Crystal  Space group  System  Functional  Remark  Result
bare monoclinic HfO2(001)  -  ordered monolayer of the alcohol C10H5F17O (R-OH → RO* + H*, R = 1H,1H,2H,2H-perfluorodecyl, H* on a surface anion), 2.53 molecules per nm², 2 per cell  optB88-vdW on rev-vdW-DF2 geometries  not checked against measurements; the surface may rebuild to a lower form  reaction energy per molecule relative to the uncoated surface and gas-phase molecules (negative = favorable) -3.41 eV
tetragonal rutile SnO2  -  molybdenum incorporated on the tin sublattice (MoSn), most stable geometry for each charge state  r2SCAN  not checked against measurements  relaxation volume (charge state +2, electron reservoir at the VBM) -4.2 Å3; trace of the relaxation volume tensor for q = +2, EF at the CBM 12.9 Å3; ∂E^f/∂ε_biax, (001) plane, tensile ε > 0, q = +2, EF = VBM 60 meV/%; ∂E_form/∂ε for [100] uniaxial loading with free lateral relaxation, tensile strain positive, charge +2, Fermi energy at the VBM 12 meV/%
interstitial O near a-SiO2 on a-InGaZnO4, model 2  -  4.0 Å into the amorphous InGaZnO4 from interface 2, bonded to 2 In + 1 Zn at charge +2, bonded to 2 In + 1 Zn at charge -2, Fermi level at the VBM of amorphous InGaZnO4, against O2 molecules  HISS  one site in one model; the defect moves or rebonds away from this site; not converged with the cell's size; not checked against measurements  formation energy of the -2 charge state 5.27 eV
Si vacancy with added H near the interface of SiO2 on Si(001) (model 3)  -  3.4 Å on the silicon side of interface no. 1  HSE06  one site in one model; includes a wider rearrangement of the stack; its rebonding leaves an atom further out short of a bond; this method missed its lab check  (+1/0) charge transition level above the Si VBM 0.23 eV; (0/-1) charge transition level above the Si VBM 0.73 eV
zinc-blende GaP  F-43m  Ar migration by the interstitial mechanism, path: the lowest for long-range travel, charge 0  PBEsol  not checked against measurements  migration barrier 0.81 eV; ΔVm (> 0 if the migration barrier rises under compression) 2.7 Å3; dE_m/dε for in-plane biaxial strain, (001) plane (ε > 0 in tension, min. over orientations) -16 meV/%; dE_m/dε for in-plane biaxial strain, (001) plane (ε > 0 in tension, max. over orientations) -15 meV/%; lower limit over orientations of the slope of hopping barrier versus tensile strain, uniaxial loading along [110] -57 meV/%; (∂Em/∂ε)_max over orientations, uniaxial stress along [110], tension positive 43 meV/%
Mo  Im-3m  ordered alloy with Re on 1 of 16 Mo sites, neutral Mo15Re cell of symmetry Pm-3m  r2SCAN  good to about 1 Å³  volume change per Re atom relative to the pure host -1.1 Å3
an O vacancy near the interface of amorphous HfO2 on amorphous SiO2 (model 2)  -  1.2 Å into the amorphous SiO2 from interface 1, total charge 0, reaction: Si-Si + HF → Si-F + H-Si  r2SCAN+rVV10  one path at one site in one model; an end point may not be fully relaxed; may include a change elsewhere in the stack; not checked against measurements  relative energy of the transition state (zero: separated neutral site and HF gas molecule) 1.02 eV
amorphous ternary oxide containing gallium and zinc in a mole ratio of 1 to 5  -  Zn atom (bonded to 4 O; to 5 O without the defect; 2.38 Å from the defect) at an O vacancy holding one H (charge +1; as H on metal; the missing O was bonded to 4 Zn; nearest metals Zn at 1.9 Å, Zn at 2.0 Å, Zn at 2.0 Å, Zn at 2.4 Å and Zn at 3.1 Å)  LAK on r2SCAN geometries  such values missed their lab check; a learned potential made the glass  ⁶⁷Zn C_Q 17.7 MHz
β-Ga2O3  -  tin-vacancy pair (SnGa–VGa), charge -1, spin 1/2, on the Ga site with 4 O at a mean 1.84 Å and the Ga site with 4 O at a mean 1.84 Å, about Cs symmetry, nucleus: Ga with 4 O at 1.83 to 1.86 Å, 3.27 Å from the atom with the most spin, mean of 2 alike  r2SCAN on HSE06 geometries  this charge is never the stable one  CQ(⁶⁹Ga) 13.4 MHz; ∫(ρ↑ − ρ↓) dV over the atom's Voronoi cell -0.001 electrons
ZrO2 glass  -  reaction Zr-O + HBr → Zr-Br + H-O of one molecule with one Zr-O bond, search over bonds of this kind, lowest result  PBE0-D3(BJ) on r2SCAN+rVV10 geometries  the same calculation in r2SCAN+rVV10 missed its lab check on reaction energies; a learned potential made the glass; the search is unsure in glasses with a metal; the attacked bond doesn't fully break  reaction energy ΔE referenced to the isolated molecule and the bare glass, negative if favorable -0.74 eV
Nb2N  #162  vanadium diffusion via vacancies, Nb-site substitutional–vacancy pair, vacancy also on the Nb site  RPBE on r2SCAN geometries  not checked against measurements  vacancy–solute binding energy, positive for attraction 0.13 eV
RhSi  P213  free-standing 1.69 nm diameter [100] nanowire, 82 atoms per repeat, as Rh41Si41  RPBE on rescaled r2SCAN geometries  this method missed its lab check on elements' work functions; partly reconstructed from the ideal cut  Φ 4.54 eV
alpha-Al2O3  R-3c  Au on Al's site, charge -1, spin 1/2, about C1 symmetry, nucleus: O with 3 Al at 1.80 to 1.94 Å and 1 Au at 2.05 Å, 2.05 Å from the atom with the most spin  r2SCAN on HSE06 geometries  -  ∫(ρ↑ − ρ↓) dV over the atom's Voronoi cell 0.120 electrons
AlCl3* → AlCl2* + Cl* on Ni-precovered Al/Ni-terminated NiAl(110) (22.4 Ni/nm²)  -  0.94 nm² of surface per periodic cell  r2SCAN+rVV10//rev-vdW-DF2  the same calculation in rev-vdW-DF2 missed its lab check on clean surfaces' barriers; may include the slab's own magnetism  transition-state energy relative to the gas-phase reactant -2.91 eV; coverage-induced shift of the transition-state energy from its clean-surface value, both relative to the gas phase -1.39 eV
4H-SiC  -  chlorine-titanium pair (ClC–TiSi), 4H polytype, charge 0, spin 1/2, on the quasi-cubic site of C and the quasi-cubic site of Si, about Cs symmetry, nucleus: C with 3 Si at 1.84 to 1.87 Å and 1 Ti at 1.96 Å, 1.96 Å from the atom with the most spin  HSE06  the ground state is unsure  ¹³C hyperfine tensor eigenvalue with the smallest absolute value -7.61 MHz; middle principal component of the carbon-13 HFC tensor (ordered by magnitude) -9.30 MHz; principal ¹³C hyperfine coupling constant of largest magnitude -10.4 MHz; core spin-polarisation contribution to the ¹³C Fermi contact term 2.92 MHz
isolated Cr adatom at a close-packed step edge of Al(100)  -  -  r2SCAN+rVV10  -  first-neighbor distance to Al at the foot of the step 2.65 angstrom; absolute Hirshfeld spin magnetic moment at the base of the step 4.19 μ_B